Computed values

Task: estimate the DFT (LDA) result for monoclinic ordered Bi2Te2Se0.5S0.5 in P2/m.
Answer: computed band gap 0.00 eV

Q: What does DFT-r2SCAN give for rhombohedral Ag3InSnBi in R3?
A: The computed band gap is 0.00 eV.